Computed values

| compound | system | method | remark | A(⁹¹Zr) principal value (smallest in magnitude) [MHz] | intermediate-magnitude principal value of the ⁹¹Zr hyperfine tensor [MHz] | ⁹¹Zr hyperfine interaction tensor eigenvalue of greatest magnitude [MHz] |
|---|---|---|---|---|---|---|
| monoclinic ZrO2 | vacancy–vacancy complex (Va_Zr–Va_O), charge -3, spin 1/2, on the O site with 3 Zr at a mean 2.09 Å, about C1 symmetry, nucleus: Zr with 6 O at 2.05 to 2.27 Å, 3.43 Å from the atom with the most spin | HSE | hardly checked against measurements for such a metal; much of the isotropic part may be the PAW potential's error; the isotropic part is numerically unsure by about 3 MHz; the orbital term is left out, and may be large; the isotropic part lacks core polarization | -38.3 | -50.4 | -81.4 |